When SbB₃O₆ (#5) is calculated with DFT-r2SCAN, the F_vib including zero-point energy at 50 K is 114 meV per atom, the F_vib including zero-point energy at 100 K is 112 meV per atom, the F_vib including zero-point energy at 200 K is 106 meV per atom, the F_vib including zero-point energy at 298 K is 94 meV per atom, the F_vib including zero-point energy at 600 K is 31 meV per atom and the F_vib including zero-point energy at 1000 K is -100 meV per atom.
When Si₂Se (#63) is calculated with r2SCAN+rVV10, the average phonon frequency of the Si atoms is 343 cm-1 and the average phonon frequency of the Se atoms is 138 cm-1.
When Al₂CaGe₂O₈ (#147) is calculated with DFT-r2SCAN, the E_f is -2.66 eV per atom.
When K3VO4 (I-42m) is calculated with DFT-r2SCAN, the static k value is 5.9.
We ran HSE06 + spin-orbit coupling on free carriers (electrons) in MgBi₂Se₄ (#166) and found that its Seebeck coefficient S at T = 900 K and doping concentration 1e+18 cm⁻³ is -259 μV K⁻¹, its Seebeck coefficient S at T = 900 K and doping concentration 1e+19 cm⁻³ is -259 μV K⁻¹ and its Seebeck coefficient S at T = 900 K and doping concentration 1e+20 cm⁻³ is -112 μV K⁻¹.
When the Sn 3d level in α-SnO (reference: white tin, in space group 141) is calculated with DFT-r2SCAN, the Fermi-referenced EB is 486.04 eV, the shift in binding energy is 1.14 eV, the initial-state CLS is 0.23 eV and the core-hole screening contribution to the binding energy shift is 0.91 eV.
When HfCa₂O₄ (#55) is calculated with DFT-r2SCAN, the ε∞ is 3.74, the ionic contribution to the dielectric constant is 13.5, the refractive index is 1.93, the refractive index anisotropy (Δn) is 0.081, the R (below Eg) is 0.101 and the optical polarizability is 10.5 Å³ per formula unit.
When MoBa₃O₆ (#14) is calculated with DFT-r2SCAN, the strongest infrared line wavenumber is 318 cm-1, the integrated molar absorption coefficient of the strongest IR band is 1516 km/mol, the total infrared absorption intensity is 12685 km/mol and the frequency of the highest polar LO mode is 668 cm-1.
When Sc2S3 (C2/m) is calculated with DFT-r2SCAN, the static k value is 20.7.
When SnSr₄S₅ (#79) is calculated with r2SCAN+rVV10 (remark: without LO-TO splitting), the highest-frequency Γ mode without LO–TO splitting is 232 cm-1.
When Cs2Co3S4 (Ibam) is calculated with DFT-r2SCAN, the F_vib including zero-point energy at 50 K is 31 meV per atom, the F_vib including zero-point energy at 100 K is 26 meV per atom, the F_vib including zero-point energy at 200 K is 5 meV per atom, the F_vib including zero-point energy at 298 K is -27 meV per atom, the F_vib including zero-point energy at 600 K is -167 meV per atom and the F_vib including zero-point energy at 1000 K is -412 meV per atom.
We ran r2SCAN+U on kröhnkite-type Na₂Mn(SO₄)₂·2H₂O (remark: without LO-TO splitting) and found that its highest-frequency Γ mode without LO–TO splitting is 3401 cm-1.